[MACE-MPA-0 (machine-learned potential)] hexagonal Hf4CuGeN2 (space group P-6m2, No. 187): atomic volume = 15.2 Å³/atom
[vdW-DF-C09] monoclinic CaMg5Se6 (space group C2/m, No. 12), P = 4 GPa: atomic volume = 20.2 Å³/atom